First-principles data

Calculations on In substituting for one Mo atom 4.0 Å beneath the stepped Mo(321) surface with BEEF-vdW on rescaled rev-vdW-DF2 geometries (remark: the same calculation in rev-vdW-DF2 missed its lab check on pure metals) yield a substitution energy (In taken from gaseous InH3 minus 3/2 H2, Mo returned to solid Mo) of -0.92 eV.
Calculations on rupture of the silicon–carbon bond of the low-k organosilicate model compound SiF₃-CH₃ by the F⁻ anion in an aqueous medium (extra explicit waters: 4, etchant: 1 M, mechanism: associative) with PBE0-D3(BJ)/SMD//B3LYP-D4 (remark: this method missed its lab check; the change with temperature is unreliable) yield a log10 of the Eyring rate per bond in s⁻¹ (80 °C, 1 mol/L of etchant) of -6.5.
With DFT-r2SCAN, we obtain for a Ga atom (neighbours O at 1.79, 1.80 and 1.86 Å; nearest metal Ga at 3.03 Å; 2.61 Å from the defect) at an O vacancy holding one H (charge 0; as H on metal; the missing O was bonded to 1 In and 2 Ga; nearest metals Ga at 1.9 Å, In at 2.1 Å, Ga at 2.6 Å, Zn at 2.7 Å and In at 3.3 Å) in amorphous In-Ga-Zn oxide (In:Ga:Zn = 1:2:1) (remark: not checked against measurements; a learned potential made the glass; this method's Ga and In couplings were 30 to 70% too small in two measured radicals; the isotropic part lacks core polarization; this form is never the stable one in HSE06) an isotropic ⁶⁹Ga hyperfine coupling of 603 MHz, a principal ⁶⁹Ga hyperfine value (smallest in size) of 561 MHz, a principal ⁶⁹Ga hyperfine value (middle in size) of 561 MHz and a principal ⁶⁹Ga hyperfine value (largest in size) of 687 MHz.
Calculations on vacant O site near the boundary between non-crystalline HfO₂ and non-crystalline In₂O₃ (2.4 Å into the amorphous In2O3 from interface 1, total charge +1, reaction: H in the O vacancy → the vacancy + H on a nearby anion) with HISS (remark: one path at one site in one model; an end point may not be fully relaxed; may include a change elsewhere in the stack; not checked against measurements) yield a forward barrier of 1.57 eV.
Calculations on adsorbed SiH₄ + adsorbed F → adsorbed SiH₃ + adsorbed HF on Si-terminated TaSi₂(10-12) with rev-vdW-DF2 (remark: the surface itself rearranges; the barrier may be far too high, as the path may not begin at the reactant's lowest pose) yield a Si-H distance in the transition state (breaking bond) of 2.04 Å, a H-F distance in the transition state (forming bond) of 1.21 Å, a magnitude of the transition state's imaginary frequency (rigid slab) of 1011 cm-1, a net Bader charge on the adsorbate in the transition state of -1.19 e and a zero-point correction to the forward barrier of -0.13 eV.
With HSE06 on r2SCAN geometries, we obtain for an In atom (neighbours O at 2.06, 2.08, 2.10, 2.19 and 2.23 Å; nearest metal Zn at 3.20 Å; 4.65 Å from the defect) at an O vacancy (charge +1; the missing O was bonded to 1 In and 3 Zn; nearest metals Zn at 1.9 Å, Zn at 2.4 Å, In at 2.4 Å, Zn at 2.5 Å and In at 3.3 Å) in amorphous In-Zn oxide (In:Zn = 2:1) (remark: not checked against measurements; a learned potential made the glass; this method's Ga and In couplings were 30 to 70% too small in two measured radicals; the isotropic part lacks core polarization; this form is never the stable one in HSE06) an isotropic ¹¹⁵In hyperfine coupling of -28.7 MHz, a principal ¹¹⁵In hyperfine value (smallest in size) of -28.3 MHz, a principal ¹¹⁵In hyperfine value (middle in size) of -28.6 MHz and a principal ¹¹⁵In hyperfine value (largest in size) of -29.2 MHz.
With scalar-relativistic r2SCAN, we obtain for an isolated pair of neutral Ge and Zr atoms (lowest electronic state found) an energy of the next electron configuration found above the lowest (1.8 Å apart) of 0.49 eV, an energy of the next electron configuration found above the lowest (2 Å apart) of 0.49 eV and an energy of the next electron configuration found above the lowest (2.2 Å apart) of 0.02 eV.
With HSE06-D3(BJ)//r2SCAN+rVV10, we obtain for the reaction Ga(CH3)3(g) → Ga(CH3)2* + CH3* (dissociative adsorption; Ga(CH3)2 goes to the P atom and CH3 to the Ga atom) at two bonded surface atoms (bare Ga and bare P) on clean GaP(110) (1.25 nm² cell) (remark: not checked against measurements) an adsorption energy before reaction (negative if bound) of -1.26 eV and a reaction energy (from the separated reactants to the product) of -1.68 eV.
Calculations on a Si atom (bonded to 3 Cl and Si) of intact adsorbed Si2Cl6 on amorphous InGaZnO₄ with 6.9 OH groups/nm² (surface concentration Γ = 0.86 nm⁻²) with PBEsol ΔSCF on r2SCAN+rVV10 geometries (remark: its lab check passed, but had no case like this; one small patch, and a learned potential made the glass; the surface is metastable, as it has a lower form; at best metastable, as a reacted form is lower; a bond of the surface opens) yield a core-level Si 2p3/2 binding energy (from the vacuum level of the adsorbate-free surface, calibrated to one measured line) of 106.98 eV.
With r2SCAN+rVV10, we obtain for a Cl atom (in Cl4Ta; bonded to Ta) of reacted TaCl5 (split into Cl4Ta (on W) and Cl (on W)) on clean W(110) (surface concentration Γ = 0.88 nm⁻²) (remark: other products may be lower) a bond length Cl-Ta of 2.30 Å and a height above the adsorbate-free surface's top heavy atom of 3.7 Å.
With r2SCAN-D4//ωB97X-D3(BJ), we obtain for gaseous SiH(NHtBu) (name: (tert-butylamido)hydridosilicon) (remark: not checked against measurements; more diffuse functions might bind the anion more; the ion is at best metastable) an adiabatic electron affinity of 0.20 eV and an anion vertical detachment energy of 0.38 eV.
Calculations on the etch step (*O)3SiBr + HCl(g) → (*O)3SiCl + HBr(g) (HCl replacing Br) on α-cristobalite SiO₂(101) surface with 4.9 single silanols/nm² (1.63 nm² surface cell) with transition-state theory on rev-vdW-DF2//r2SCAN+rVV10 (remark: r2SCAN+rVV10 missed its lab check on barriers) yield a log10 of the rate of crossing the barrier in s⁻¹ (from the gas at 1 Torr, per free site, 25 °C) of -21.3, a log10 of the rate of crossing the barrier in s⁻¹ (from the gas at 1 Torr, per free site, 250 °C) of -11.1, a log10 of the rate of crossing the barrier in s⁻¹ (from the gas at 1 Torr, per free site, 600 °C) of -5.6, a log10 of the rate constant of crossing the barrier in s⁻¹ (from the adsorbed state, 25 °C) of -17.7, a log10 of the rate constant of crossing the barrier in s⁻¹ (from the adsorbed state, 250 °C) of -4.8 and a log10 of the rate constant of crossing the barrier in s⁻¹ (from the adsorbed state, 600 °C) of 2.1.
Calculations on a F atom occupying an O lattice site in alpha-quartz GeO₂ (charge 0, spin 1/2, about C1 symmetry, nucleus: O with 2 Ge at 1.75 Å, 3.33 Å from the atom with the most spin) with r2SCAN on HSE06 geometries (remark: this charge is never the stable one) yield a quadrupole coupling eQVzz/h of ¹⁷O of -7.40 MHz and a net spin on the atom (in its Voronoi cell) of 0.012 electrons.
Calculations on the elementary reaction SiI₄* → SiI₃* + I* on Si-terminated MoSi₂(112) (tetragonal phase) at a preadsorbed Si coverage of 7.3 nm⁻² (surface cell area 1.24 nm²) with rev-vdW-DF2 (remark: the search may have missed a lower arrangement of the layer) yield a Si-I distance in the transition state (breaking bond) of 3.03 Å, a magnitude of the transition state's imaginary frequency (rigid slab) of 26 cm-1, a net Bader charge on the adsorbate in the transition state of -0.51 e and a zero-point correction to the forward barrier of -0.03 eV.
Calculations on solid W(C11H11)(allyl)(CO)2 (C11H11 has SMILES Cc1ccc(C)[c-]2cccc12) (molecular crystal, P21/c symmetry, primitive-cell Z = 4, hypothetical structure with the Mo analogue as template) with PBE0-D4//rev-vdW-DF2 (remark: the same calculation in rev-vdW-DF2 missed its lab check on differences between like compounds) yield a static sublimation energy (no vibrations) of 111.4 kJ/mol, a sublimation enthalpy at 298 K (estimated as the static energy minus 2RT) of 106.4 kJ/mol and a D4 dispersion part of the static sublimation energy of 111.7 kJ/mol.
With HSE06 ΔSCF on r2SCAN+rVV10 geometries, we obtain for an F atom (bonded to C; one of 8 alike) of gaseous octafluorocyclobutane (C4F8) (isolated molecule) a core-level F 1s binding energy (from the vacuum level, calibrated to one measured line) of 694.76 eV and a core-level F 1s binding-energy shift (relative to F bonded to H in gaseous HF) of 0.45 eV.
Calculations on H interstitial in amorphous In₂O₃ (sample average) with HSE06 + transition-state theory with r2SCAN prefactors (remark: a learned potential made the glass; the activation energy is too high, to judge by measurements) yield a log10 of the defect's diffusivity in cm²/s (at 100 °C, Fermi level at the conduction band minimum, with trapping at charge -1) of -18.2, a log10 of the defect's diffusivity in cm²/s (at 200 °C, Fermi level at the conduction band minimum, with trapping at charge -1) of -14.7, a log10 of the defect's diffusivity in cm²/s (at 300 °C, Fermi level at the conduction band minimum, with trapping at charge -1) of -12.4 and a log10 of the defect's diffusivity in cm²/s (at 400 °C, Fermi level at the conduction band minimum, with trapping at charge -1) of -10.8.
With HSE06 on r2SCAN geometries, we obtain for the 4H polytype of SiC (P6₃mc) with tin substituted for 2.08% of its carbon atoms (1.0×10²¹ dopants per cm³) (periodic supercell, dopant charge state q = 0, h site next to 4 Si, undoped r2SCAN cell parameters, site point group 3m, SOC not included) (remark: not checked against measurements; another form is close in energy, and other methods may prefer it) a shift on doping of the lowest level into which the conduction band edge splits of -0.241 eV, a spectral weight of the lowest level into which the conduction band edge splits of 27 %, a shift on doping of the second-lowest level into which the conduction band edge splits of 0.035 eV and a spectral weight of the second-lowest level into which the conduction band edge splits of 69 %.
Calculations on the gas-phase dissociation Zn(OH)(Me-amd)⁺ → Zn(OH) + Me-amd⁺ (rearranged) (Me-amd: N,N'-dimethylacetamidinato) with ωB97M-V//ωB97X-D3(BJ) (remark: not checked against measurements) yield a dissociation energy at 0 K of 4.19 eV.
Calculations on an In atom (neighbours O at 2.06, 2.07, 2.07 and 2.13 Å; nearest metal In at 3.24 Å; 2.23 Å from the defect) at an O vacancy (charge +2; the missing O was bonded to 3 In; nearest metals In at 2.2 Å, In at 2.5 Å, Ga at 2.7 Å, Zn at 2.7 Å and Zn at 2.8 Å) in amorphous phase of In-Ga-Zn-O with 2:1:1 cation stoichiometry with HSE06 on r2SCAN geometries (remark: such values missed their lab check, which had only other elements; a learned potential made the glass; includes a lasting rearrangement of the glass) yield a quadrupole coupling C_Q of ¹¹⁵In of 238 MHz and a field-gradient asymmetry η of 0.81.
Calculations on the aqueous cleavage of the Si-N bond of SiF3-N(SiH3)2 (a cluster model of silicon nitride) by F⁻ (3 further explicit waters, etchant at 1 mol/L, associative path) with DLPNO-CCSD(T)/CBS//B3LYP-D4 plus ωB97M-V/SMD solvation (remark: this method missed its lab check; no saddle was found, so a constrained structure stands in for it; in ωB97M-V/SMD it lies below a neighboring minimum, so is no barrier from that side) yield a Gibbs energy of the first transition state relative to the separated reactants (Si-F forms, 25 °C) of 36.8 kJ/mol.
Calculations on thermal ALD of iridium on the Ir(111) surface by sequential pulsing of (methylcyclopentadienyl)(1,5-cyclooctadiene)iridium(I) and CH₃OH (doses: 10 Pa for 2 s then 100 Pa for 10 s, with 5 s purges, cod: 1,5-cyclooctadiene) with a mean-field microkinetic model on rev-vdW-DF2 (worse than guessing on published processes) (remark: this model missed its lab check; the model has no sink for the precursor's carbon, so any that stays limits growth; no growth of Ir, with solid C favoured; that may be false, as this functional puts deposition too far uphill) yield a net Ir growth per cycle (100 °C) of 0.00 atoms/nm², a net Ir growth per cycle (200 °C) of 0.00 atoms/nm², a net Ir growth per cycle (300 °C) of 0.00 atoms/nm² and a net Ir growth per cycle (400 °C) of 0.00 atoms/nm².
Calculations on an O atom (bonded to 2 Ga and 1 Zn; 2.86 Å from the defect) at an O vacancy holding two H (charge +2; as one H on metal and a hydroxyl; the missing O was bonded to 1 In, 1 Ga and 1 Zn; nearest metals Ga at 2.1 Å, Zn at 2.5 Å, In at 2.7 Å, Zn at 3.3 Å and Ga at 3.5 Å) in amorphous phase of In-Ga-Zn-O with 1:3:6 cation stoichiometry with LAK on r2SCAN geometries (remark: such values missed their lab check; a learned potential made the glass) yield a quadrupole coupling C_Q of ¹⁷O of 4.56 MHz.
With transition-state theory on rev-vdW-DF2//r2SCAN+rVV10 (no better than guessing on published processes), we obtain for the initial uptake of bis(cyclopentadienyl)cobalt after the inhibitor acetic acid (100 Pa; a layer with a one-molecule gap in each cell wherever it stays) on Cu(111) (clean) vs. a-SiO₂ (4.1 OH nm⁻²) (precursor partial pressure 10 Pa) (remark: this method missed its lab check on sticking probabilities; first steps on ideal surfaces, not a film's selectivity; one patch of a glass that a learned potential made; the slab has a lower form; this approach missed its lab check on selectivity; uptake on Cu(111) is rough) a log10 of the uptake rate on Cu(111) over that on SiO2 (150 °C) of -3.7.
With PBEsol + Landauer transport, we obtain for interstitial O at the asymmetric 70° grain boundary (10 -6 -4 1)/(8 -6 -2 -9) in hcp Ru (site ranked 100 of 137 from the most stable by a learned potential, 0.99 solute atoms per nm²) (remark: the same calculation in r2SCAN missed its lab check on pure metals' clean boundaries) a specific resistance added to the clean boundary's of 0.067 fΩ m², a specific resistance of 0.829 fΩ m², a mean electron reflection probability (incident from the (10 -6 -4 1) grain) of 53.8 %, a mean electron reflection probability (incident from the (8 -6 -2 -9) grain) of 59.4 % and a Landauer conductance per area of 0.6821 ×10¹⁵ S/m².
With rev-vdW-DF2//r2SCAN+rVV10, we obtain for the reaction B2H6 → B2H5* + H* on dimerized (100) face of Si₀.₅Ge₀.₅ (2×1 reconstruction, every dimer atom singly Cl-terminated) (1.22 nm² supercell) (remark: r2SCAN+rVV10 missed its lab check on barriers; a lower path may exist; one random arrangement of the alloy) an activation barrier (from the adsorbed state) of 1.88 eV and a transition-state energy (relative to the separated reactants) of 1.70 eV.
Calculations on the electron-attachment-induced cleavage of vapor-phase CF₃CHF into neutral C₂HF₃ and the atomic fluorine anion (parent molecule: 1,2,2,2-tetrafluoroethyl radical) with ωB97M-V//ωB97X-D3(BJ) (remark: not checked against measurements) yield a thermochemical threshold energy at 0 K of -0.44 eV.
Calculations on L12 NbRu₃ (space group No. 221) with LAK (remark: not checked against measurements) yield a ballistic conductance per area (across the (001) plane) of 1.51 ×10¹⁵ S/m², a ballistic conductance per area (across the (110) plane) of 1.50 ×10¹⁵ S/m², a ballistic conductance per area (across the (111) plane) of 1.53 ×10¹⁵ S/m² and a ballistic conductance per area (mean over all planes) of 1.52 ×10¹⁵ S/m².
With HSE06 ΔSCF on r2SCAN+rVV10 geometries, we obtain for a surface Ge atom (bonded to 3 Ge, and to F of the adsorbate; 0.4 Å below the adsorbate-free surface's top heavy atom) beside reacted XeF2 (split into Xe (with no bond to the surface) and 2 × F (on Ge)) on Ge(100)-p(2×2) (clean, buckled dimers) (surface concentration Γ = 0.78 nm⁻²) (remark: its lab check passed, but had no case like this; a 3p hole stands in for the 3d one; other products may be lower) a core-level Ge 3d5/2 binding energy (from the vacuum level of the adsorbate-free surface, calibrated to one measured line) of 34.12 eV and a core-level Ge 3d5/2 binding-energy shift (relative to the substrate's own line) of 0.30 eV.
Calculations on η-AuSn₄ (space group No. 68) (r²SCAN geometry, c < a < b setting) with r2SCAN+SOC + Boltzmann transport with a constant mean free path (remark: the same calculation in r2SCAN missed its lab check) yield an apparent carrier density from the size of the mean Hall coefficient at 295 K of 7.07 ×10²² cm⁻³ and a Hall mobility at 295 K per nm of mean free path of 0.568 cm²/(V s).
Calculations on one Y atom on free-standing monolayer 1T-PtSe2 with one Pt vacancy (where it lands from above) with r2SCAN+rVV10 (remark: the atom pulls one of the sheet's from its place) yield a Bader charge of Y of 1.90 e, a Hirshfeld moment of Y of 0.02 μB, a net spin moment of 1 μB and a shortest Y-Se distance of 2.74 Å.
With scalar-relativistic r2SCAN, we obtain for an isolated neutral Rb–La atom pair (lowest electronic state identified) a highest occupied orbital energy (0.35 Å apart) of -3.98 eV, a highest occupied orbital energy (0.4 Å apart) of -4.18 eV, a highest occupied orbital energy (0.45 Å apart) of -4.13 eV, a highest occupied orbital energy (0.5 Å apart) of -4.56 eV, a highest occupied orbital energy (0.6 Å apart) of -4.38 eV and a highest occupied orbital energy (0.7 Å apart) of -3.08 eV.